Relaxed structures from a DFT study of interstitial Cu at the Te core of the 30° Shockley partial in CdTe (F-43m)

They can include metastable forms and reference structures, such as a clean host or a free molecule. Learned potentials proposed many of the starting structures, and made any amorphous part.

The defect in the dipole's cell (Cd288CuTe288, charge +2, net moment 1 μB), relaxed in r2SCAN:
577
Lattice="24.8616 -22.7179 1.0841 23.4425 22.7179 -1.3517 0 0 18.5481" pbc="T T T"
Te 14.399 10.821 -0.652
Cd 33.173 11.824 -0.682
Te 30.512 10.861 -0.561
Te 19.81 7.054 -0.474
Te 27.885 7.072 -0.454
Cd 30.542 8.034 -0.534
Te 22.469 10.838 -0.485
Cd 17.084 11.763 -0.543
Cd 25.145 11.785 -0.493
Te 17.115 14.622 -0.546
Te 25.153 14.626 -0.472
Cd 19.806 15.555 -0.474
Cd 27.827 15.581 -0.525
Cd 27.961 4.242 -0.354
Cd 22.489 7.995 -0.442
Te 19.87 18.407 -0.393
Te 27.865 18.42 -0.442
Cd 22.56 19.372 -0.38
Te 30.87 -0.516 -0.127
Cd 17.422 0.386 -0.09
Cd 25.52 0.46 -0.134
Cd 33.482 0.506 -0.13
Cd 31.096 -3.354 0.113
Cd 23.02 -3.319 0.054
Te 36.616 -4.21 0.208
Te 33.912 -8.046 0.253
Cd 36.593 -7.091 0.332
Cd 15.043 -3.266 0.306
Cd 12.421 -7.196 0.544
Te 12.431 -4.396 0.579
Cd 39.325 -3.383 0.608
Te 9.727 -8.076 0.71
Cd 7.102 -3.351 0.827
Te 7.154 -0.495 0.925
Te 39.597 -0.506 0.907
Te 47.594 -0.501 0.857
Cd 44.943 0.47 0.915
Cd 4.527 0.524 1.051
Te 4.88 3.334 1.331
Cd 7.591 4.278 1.347
Cd 39.957 4.369 1.32
Te 39.933 7.171 1.399
Te 7.662 7.111 1.466
Cd 37.234 0.75 1.569
Te 37.257 3.505 1.636
Cd 10.388 7.959 1.613
Cd 34.539 8.1 1.618
Te 34.533 10.911 1.628
Te 13.143 3.201 1.678
Cd 13.064 11.796 1.654
Cd 15.82 4.2 1.825
Te 15.768 7.05 1.758
Te 31.9 7.097 1.782
Cd 18.454 7.988 1.837
Te 18.44 10.838 1.783
Te 26.49 10.845 1.825
Cd 21.124 11.775 1.832
Cd 29.16 11.79 1.762
Te 21.144 14.622 1.845
Te 29.148 14.622 1.789
Cd 31.937 4.277 1.87
Te 23.856 7.068 1.881
Cd 26.527 8.01 1.862
Cd 23.825 15.571 1.851
Te 23.88 18.416 1.933
Cd 26.559 19.374 1.887
Te 21.267 3.296 1.951
Te 29.31 3.28 1.972
Cd 23.938 4.232 1.98
Cd 13.69 0.418 2.119
Te 18.862 -0.496 2.214
Te 26.866 -0.498 2.198
Te 34.868 -0.506 2.201
Cd 21.511 0.472 2.175
Cd 29.517 0.456 2.178
Cd 24.402 -18.443 2.442
Te 24.376 -4.261 2.381
Te 32.491 -4.271 2.446
Cd 19.023 -3.319 2.435
Cd 27.048 -3.331 2.377
Te 21.72 -19.42 2.51
Te 24.473 -15.609 2.527
Cd 27.156 -14.657 2.508
Te 27.176 -11.817 2.528
Te 21.779 -8.03 2.534
Te 29.848 -8.039 2.501
Cd 24.454 -7.096 2.484
Cd 35.18 -3.374 2.489
Cd 19.176 -14.619 2.615
Te 35.251 -11.892 2.65
Cd 21.823 -10.86 2.563
Cd 29.86 -10.886 2.554
Cd 16.425 -7.126 2.649
Cd 32.535 -7.13 2.56
Te 16.378 -4.304 2.582
Te 19.145 -11.799 2.654
Te 37.94 -8.053 2.663
Cd 13.781 -10.917 2.819
Te 11.072 -0.658 2.83
Te 13.769 -8.103 2.854
Cd 40.637 -7.154 2.854
Te 40.694 -4.288 2.925
Cd 11.07 -3.488 2.873
Cd 8.378 -7.166 3.037
Cd 43.406 -3.366 3.012
Te 8.381 -4.336 3.13
Cd 8.445 0.617 3.127
Te 43.6 -0.518 3.223
Cd 40.987 0.512 3.232
Te 3.277 -0.494 3.383
Cd 0.618 0.481 3.453
Te 41.192 3.314 3.622
Te 8.974 3.336 3.679
Cd 38.593 8.103 3.732
Te 35.907 7.202 3.93
Cd 11.761 4.121 3.95
Cd 35.86 4.406 3.968
Te 11.719 6.993 3.957
Te 14.403 10.839 3.987
Cd 33.175 11.825 3.955
Cd 14.399 7.976 4.064
Cd 30.542 8.035 4.103
Te 30.513 10.862 4.076
Cd 17.091 11.773 4.095
Cd 25.154 11.794 4.146
Te 17.118 14.631 4.092
Cd 27.838 15.587 4.116
Te 17.222 3.284 4.183
Te 33.289 3.312 4.197
Te 19.825 7.07 4.165
Te 27.885 7.072 4.182
Cd 22.505 8.005 4.197
Te 22.477 10.848 4.152
Te 25.162 14.635 4.167
Cd 19.811 15.559 4.165
Te 19.875 18.41 4.244
Te 27.878 18.431 4.197
Te 25.303 3.288 4.309
Cd 19.901 4.227 4.259
Cd 27.959 4.242 4.282
Cd 22.567 19.371 4.262
Te 14.881 -0.534 4.549
Te 22.853 -0.485 4.508
Te 30.872 -0.514 4.512
Cd 17.527 0.464 4.512
Cd 25.512 0.461 4.503
Cd 33.484 0.508 4.509
Cd 28.41 -18.436 4.735
Te 28.418 -4.267 4.706
Cd 31.097 -3.352 4.749
Cd 23.026 -3.316 4.695
Te 25.724 -19.407 4.755
Cd 20.433 -18.435 4.837
Te 28.493 -15.601 4.826
Cd 25.832 -10.875 4.845
Te 25.805 -8.037 4.805
Cd 28.484 -7.109 4.812
Te 20.362 -4.262 4.76
Te 36.616 -4.211 4.843
Te 20.473 -15.607 4.926
Cd 23.152 -14.651 4.851
Cd 31.187 -14.669 4.87
Te 23.154 -11.817 4.878
Te 31.215 -11.823 4.875
Te 33.913 -8.052 4.885
Cd 20.435 -7.093 4.856
Cd 15.024 -3.359 4.88
Cd 17.803 -10.866 4.982
Cd 33.913 -10.916 4.955
Te 17.766 -8.043 4.973
Cd 36.593 -7.094 4.965
Cu 9.936 -0.589 5.047
Te 15.126 -11.801 5.143
Cd 12.421 -7.188 5.174
Te 12.396 -4.371 5.203
Cd 39.325 -3.384 5.244
Te 9.728 -8.072 5.348
Cd 7.107 -3.337 5.462
Te 39.595 -0.507 5.543
Te 47.599 -0.503 5.496
Te 7.335 -0.475 5.636
Cd 44.948 0.47 5.551
Cd 4.595 0.525 5.674
Te 4.911 3.328 5.963
Cd 7.622 4.255 6.01
Cd 39.958 4.37 5.957
Te 39.935 7.172 6.036
Te 7.67 7.097 6.105
Cd 37.234 0.753 6.206
Te 13.163 3.272 6.341
Te 37.258 3.508 6.274
Cd 10.383 7.981 6.261
Cd 34.54 8.114 6.257
Te 34.535 10.927 6.269
Cd 13.065 11.807 6.293
Te 15.78 7.072 6.4
Te 31.902 7.105 6.421
Te 18.449 10.852 6.421
Cd 29.165 11.795 6.4
Te 29.152 14.629 6.43
Cd 15.859 4.226 6.484
Cd 31.937 4.284 6.507
Te 23.864 7.072 6.521
Cd 18.468 8.004 6.476
Cd 26.534 8.015 6.5
Te 26.496 10.85 6.463
Cd 21.134 11.784 6.47
Te 21.153 14.631 6.483
Cd 23.835 15.579 6.492
Cd 26.574 19.389 6.533
Te 21.277 3.299 6.596
Te 29.31 3.285 6.609
Cd 23.949 4.236 6.619
Te 23.895 18.424 6.572
Te 26.864 -0.496 6.833
Te 34.869 -0.505 6.839
Cd 13.574 0.503 6.806
Cd 21.509 0.473 6.813
Cd 29.516 0.46 6.815
Te 18.848 -0.479 6.855
Te 24.379 -4.259 7.02
Cd 27.052 -3.329 7.016
Te 21.725 -19.421 7.146
Cd 24.406 -18.446 7.079
Cd 27.155 -14.655 7.144
Te 29.85 -8.037 7.136
Cd 24.458 -7.094 7.122
Te 32.493 -4.268 7.081
Cd 35.182 -3.373 7.125
Cd 19.011 -3.308 7.066
Te 24.474 -15.612 7.162
Te 27.178 -11.816 7.163
Cd 21.827 -10.86 7.202
Cd 29.862 -10.883 7.185
Te 21.784 -8.03 7.173
Cd 32.537 -7.127 7.19
Te 16.353 -4.275 7.212
Cd 19.179 -14.62 7.254
Te 35.25 -11.875 7.287
Te 19.149 -11.8 7.294
Te 37.941 -8.044 7.3
Cd 16.414 -7.103 7.288
Te 11.038 -0.654 7.298
Cd 13.771 -10.863 7.468
Te 13.745 -8.041 7.518
Cd 40.639 -7.148 7.491
Cd 11.059 -3.47 7.541
Te 40.695 -4.283 7.561
Cd 43.409 -3.364 7.648
Cd 8.38 -7.157 7.676
Te 8.377 -4.327 7.77
Te 43.601 -0.516 7.857
Cd 40.987 0.511 7.866
Te 3.326 -0.483 8.005
Cd 0.658 0.475 8.074
Cd 8.613 0.573 8.098
Te 41.195 3.314 8.257
Te 8.997 3.355 8.351
Cd 38.592 8.112 8.364
Cd 11.767 4.161 8.635
Cd 35.86 4.411 8.604
Te 11.724 7.027 8.598
Te 35.908 7.207 8.566
Te 14.408 10.855 8.626
Cd 33.182 11.849 8.597
Cd 14.407 7.995 8.708
Cd 30.547 8.048 8.742
Te 30.521 10.876 8.715
Cd 17.097 11.782 8.734
Te 17.122 14.639 8.729
Te 17.234 3.3 8.836
Te 33.289 3.315 8.832
Te 19.831 7.078 8.804
Te 27.89 7.08 8.821
Cd 22.512 8.011 8.836
Te 22.483 10.853 8.791
Cd 25.16 11.797 8.785
Te 25.167 14.638 8.807
Cd 19.815 15.565 8.802
Cd 27.842 15.595 8.76
Te 27.885 18.435 8.843
Te 25.308 3.292 8.949
Cd 19.915 4.237 8.906
Cd 27.963 4.248 8.921
Te 19.879 18.415 8.881
Cd 22.57 19.377 8.897
Te 22.852 -0.482 9.143
Te 30.872 -0.514 9.147
Cd 25.512 0.464 9.139
Cd 33.483 0.51 9.145
Te 14.869 -0.511 9.15
Cd 17.517 0.482 9.17
Te 28.421 -4.268 9.344
Cd 23.021 -3.313 9.329
Te 25.732 -19.41 9.387
Cd 28.417 -18.444 9.374
Te 25.809 -8.037 9.442
Cd 28.489 -7.111 9.45
Te 20.353 -4.253 9.389
Cd 31.1 -3.353 9.387
Cd 20.436 -18.436 9.473
Te 28.495 -15.606 9.455
Cd 23.157 -14.651 9.488
Cd 31.182 -14.66 9.497
Te 23.159 -11.818 9.515
Te 31.214 -11.815 9.506
Cd 25.838 -10.875 9.483
Te 33.912 -8.036 9.521
Cd 20.433 -7.085 9.489
Te 36.617 -4.207 9.48
Cd 15.008 -3.334 9.527
Te 20.477 -15.608 9.562
Cd 17.805 -10.857 9.616
Cd 33.908 -10.896 9.588
Te 17.764 -8.032 9.602
Cd 36.596 -7.089 9.604
Te 15.127 -11.791 9.769
Cd 12.399 -7.08 9.843
Te 12.352 -4.249 9.913
Cd 39.326 -3.382 9.881
Te 9.732 -8.046 9.99
Cd 7.122 -3.337 10.121
Te 47.61 -0.497 10.114
Te 39.594 -0.505 10.177
Cd 44.957 0.47 10.179
Te 7.264 -0.489 10.309
Cd 4.618 0.509 10.349
Te 4.897 3.332 10.604
Cd 39.959 4.37 10.589
Cd 7.596 4.29 10.653
Te 7.66 7.128 10.739
Te 39.937 7.172 10.664
Cd 37.232 0.754 10.839
Te 37.258 3.508 10.908
Cd 10.366 8.021 10.886
Cd 34.542 8.118 10.894
Te 34.537 10.931 10.905
Cd 13.07 11.812 10.936
Te 13.151 3.25 10.985
Te 15.778 7.073 11.039
Cd 29.173 11.815 11.039
Cd 15.828 4.224 11.124
Cd 31.939 4.286 11.143
Te 31.904 7.107 11.057
Cd 18.466 8.003 11.114
Cd 26.536 8.022 11.138
Te 18.448 10.852 11.058
Te 26.504 10.858 11.102
Cd 21.132 11.784 11.107
Te 21.151 14.631 11.121
Te 29.174 14.649 11.07
Cd 23.833 15.58 11.128
Te 21.281 3.301 11.24
Te 29.312 3.286 11.246
Te 23.866 7.077 11.161
Te 23.89 18.424 11.209
Cd 26.567 19.398 11.172
Cd 23.951 4.24 11.26
Cd 13.576 0.441 11.443
Cd 21.503 0.472 11.449
Te 18.844 -0.475 11.498
Te 26.864 -0.495 11.467
Te 34.868 -0.505 11.474
Cd 29.516 0.46 11.451
Cd 24.411 -18.446 11.712
Te 24.376 -4.258 11.653
Te 32.493 -4.269 11.72
Cd 19.003 -3.306 11.702
Cd 27.05 -3.329 11.65
Te 21.729 -19.421 11.781
Te 24.48 -15.612 11.798
Cd 27.163 -14.659 11.779
Te 27.182 -11.82 11.799
Cd 21.828 -10.858 11.835
Cd 29.866 -10.886 11.826
Te 21.783 -8.029 11.804
Te 29.852 -8.04 11.775
Cd 24.458 -7.093 11.756
Cd 32.538 -7.129 11.834
Te 16.347 -4.266 11.846
Cd 35.182 -3.372 11.764
Cd 19.18 -14.617 11.887
Te 19.15 -11.798 11.925
Te 35.246 -11.842 11.922
Te 37.943 -8.039 11.94
Cd 16.418 -7.091 11.923
Cd 13.771 -10.855 12.092
Te 13.749 -8.035 12.135
Cd 40.641 -7.145 12.13
Te 40.696 -4.281 12.199
Cd 8.402 -7.113 12.324
Cd 43.409 -3.362 12.284
Cd 11.082 -3.279 12.304
Te 8.427 -4.283 12.422
Te 43.601 -0.514 12.485
Cd 40.986 0.512 12.499
Te 11.164 -0.478 12.631
Cd 8.567 0.572 12.618
Te 3.282 -0.476 12.651
Cd 0.626 0.483 12.714
Te 41.194 3.314 12.891
Te 8.955 3.365 12.972
Cd 38.595 8.103 12.993
Cd 11.71 4.223 13.23
Cd 35.86 4.407 13.24
Te 11.705 7.072 13.217
Te 35.909 7.203 13.201
Cd 33.179 11.844 13.234
Te 14.407 10.846 13.266
Te 19.824 7.08 13.445
Cd 14.405 7.983 13.353
Cd 30.545 8.045 13.378
Te 22.478 10.852 13.428
Te 30.519 10.873 13.351
Cd 17.094 11.776 13.374
Cd 25.155 11.797 13.421
Te 17.119 14.633 13.367
Te 25.165 14.637 13.442
Cd 19.81 15.561 13.44
Cd 27.839 15.596 13.394
Te 17.231 3.298 13.464
Te 33.289 3.313 13.468
Cd 19.908 4.241 13.545
Te 27.889 7.078 13.458
Cd 22.506 8.011 13.475
Te 19.871 18.411 13.518
Te 27.881 18.434 13.476
Cd 22.561 19.373 13.532
Te 25.308 3.291 13.588
Cd 27.963 4.247 13.558
Te 14.924 -0.496 13.826
Te 22.853 -0.483 13.779
Te 30.871 -0.515 13.783
Cd 17.556 0.494 13.845
Cd 25.512 0.462 13.774
Cd 33.483 0.509 13.781
Te 25.724 -19.405 14.028
Cd 28.414 -18.44 14.012
Te 20.354 -4.257 14.018
Te 28.418 -4.268 13.979
Cd 31.098 -3.353 14.023
Cd 23.019 -3.313 13.964
Cd 20.435 -18.435 14.106
Te 28.496 -15.602 14.097
Cd 23.157 -14.651 14.12
Te 23.157 -11.817 14.15
Cd 25.837 -10.876 14.117
Te 25.807 -8.038 14.077
Cd 20.433 -7.087 14.122
Cd 28.486 -7.11 14.085
Te 36.618 -4.207 14.119
Te 20.477 -15.607 14.196
Cd 31.187 -14.663 14.15
Te 31.215 -11.816 14.152
Cd 17.805 -10.858 14.249
Cd 33.911 -10.905 14.244
Te 17.765 -8.035 14.233
Te 33.913 -8.042 14.165
Cd 36.594 -7.089 14.243
Cd 15.025 -3.299 14.183
Te 15.13 -11.801 14.388
Cd 12.414 -7.125 14.481
Cd 39.327 -3.38 14.519
Te 9.735 -8.053 14.629
Te 12.399 -4.309 14.565
Cd 7.112 -3.309 14.748
Te 39.6 -0.504 14.815
Te 47.584 -0.499 14.751
Cd 44.936 0.473 14.817
Te 7.233 -0.471 14.893
Cd 4.593 0.507 14.988
Cd 12.521 0.327 15.137
Te 4.885 3.33 15.245
Cd 39.959 4.367 15.225
Cd 7.597 4.263 15.301
Te 39.936 7.169 15.299
Te 7.664 7.106 15.388
Cd 37.235 0.75 15.476
Te 13.042 3.169 15.517
Te 37.258 3.505 15.544
Cd 34.54 8.106 15.53
Te 34.536 10.918 15.539
Cd 10.378 7.977 15.558
Cd 13.063 11.804 15.573
Te 15.741 6.982 15.672
Te 31.901 7.101 15.692
Te 18.43 10.817 15.695
Te 26.497 10.852 15.737
Cd 21.113 11.764 15.744
Cd 29.167 11.804 15.674
Te 29.164 14.636 15.703
Cd 15.758 4.099 15.751
Cd 31.938 4.28 15.78
Te 23.863 7.073 15.796
Cd 18.417 7.959 15.752
Cd 26.532 8.017 15.775
Te 21.14 14.614 15.757
Cd 23.82 15.569 15.762
Te 23.876 18.414 15.844
Cd 26.553 19.385 15.799
Te 21.278 3.297 15.875
Te 29.311 3.282 15.883
Cd 23.946 4.237 15.897
Te 26.864 -0.498 16.103
Te 34.87 -0.506 16.111
Cd 21.518 0.47 16.095
Cd 29.516 0.457 16.087
Te 18.871 -0.485 16.158
Cd 24.402 -18.442 16.349
Te 24.375 -4.26 16.288
Cd 18.999 -3.316 16.332
Cd 27.047 -3.331 16.287
Te 21.72 -19.419 16.419
Te 24.474 -15.608 16.436
Cd 27.158 -14.656 16.415
Te 27.177 -11.816 16.437
Te 21.78 -8.029 16.441
Te 29.849 -8.036 16.412
Cd 24.455 -7.095 16.392
Te 32.492 -4.269 16.357
Cd 35.181 -3.373 16.401
Cd 19.18 -14.62 16.523
Cd 21.826 -10.859 16.471
Cd 29.861 -10.882 16.463
Cd 32.536 -7.128 16.472
Te 16.353 -4.273 16.499
Te 35.247 -11.875 16.571
Te 19.148 -11.8 16.56
Te 37.94 -8.047 16.577
Cd 16.423 -7.087 16.557
Cd 13.781 -10.9 16.722
Te 13.772 -8.087 16.76
Cd 40.638 -7.15 16.767
Te 40.693 -4.285 16.837
Cd 43.405 -3.363 16.923
Cd 11.07 -3.306 16.888
Cd 8.39 -7.124 16.956
Te 8.408 -4.3 17.044
Te 43.6 -0.515 17.132
Cd 40.986 0.513 17.143
Cd 8.607 0.445 17.202
Te 3.243 -0.486 17.278
Cd 0.593 0.486 17.348
Te 11.182 -0.564 17.393
Te 41.191 3.316 17.532
Te 8.936 3.272 17.612
Cd 38.597 8.09 17.633
Cd 11.697 4.052 17.841
Te 35.908 7.197 17.838
Cd 35.86 4.402 17.876
Te 11.716 6.947 17.865
Cd 14.386 7.954 17.968
Te 17.198 3.237 18.094
Te 33.288 3.309 18.106
Te 25.306 3.287 18.224
Cd 19.864 4.209 18.166
Te 14.808 -0.547 18.331
Te 22.864 -0.488 18.422
Cd 28.402 -18.436 18.643
Te 28.416 -4.269 18.616
Te 25.714 -19.404 18.665
Cd 20.432 -18.434 18.747
Te 28.489 -15.599 18.735
Te 25.804 -8.037 18.715
Cd 28.483 -7.111 18.724
Te 20.356 -4.26 18.658
Te 20.473 -15.606 18.836
Cd 23.154 -14.65 18.761
Cd 31.179 -14.659 18.778
Te 23.153 -11.817 18.789
Te 31.212 -11.814 18.787
Cd 25.833 -10.876 18.756
Cd 20.434 -7.088 18.762
Cd 17.806 -10.865 18.886
Cd 33.91 -10.908 18.877
Te 17.768 -8.043 18.869
Te 15.132 -11.816 19.033
